DFT results

[r²SCAN+rVV10] Ba5Sb3Cl (No. 193): electrons per atom (filled shells, Ba 5p) = 6.0, band centre from the valence band top (filled shells, Ba 5p) = -14.10 eV, electrons per atom (filled shells, Sb 5s) = 1.8, band centre from the valence band top (filled shells, Sb 5s) = -8.35 eV, electrons per atom (filled shells, Sb 5p) = 4.9, band centre from the valence band top (filled shells, Sb 5p) = -1.56 eV
[r²SCAN] NbO2 (No. 12): states at the Fermi level = 0.14 per eV per atom